{"formula": "H interstitial near the GeO2–Ge(001) interface", "case": "1.7 Å into the amorphous GeO2 from interface 1, bonded to 1 O at charge +1, bonded to 1 H at charge -1", "xc": "r2SCAN meta-GGA", "remark": "one site in one model; shallow levels aren't counted; its rebonding leaves an atom further out short of a bond; the defect moves or rebonds away from this site; its depth differs with its charge", "stable charge state at the Ge VBM [e]": 1, "stable charge state at the Ge CBM [e]": -1}
{"formula": "near-interface trivalent germanium (two Ge back bonds, one O back bond), HfO2 on Ge(001)", "case": "0.3 Å into the Ge from interface 2, the lower (001) face of Ge against HfO2", "xc": "TASK", "remark": "one site in one model; shallow levels aren't counted", "stable charge state at the Ge VBM [e]": 0.00, "stable charge state at the Ge CBM [e]": -1}
{"formula": "near-interface trivalent germanium (two Ge back bonds, one O back bond), Al2O3 on Ge(001)", "case": "0.2 Å into the Ge from interface 2, the lower (001) face of Ge against Al2O3", "xc": "HISS", "remark": "one site in one model; shallow levels aren't counted", "stable charge state at the Ge VBM [e]": 1, "stable charge state at the Ge CBM [e]": -1}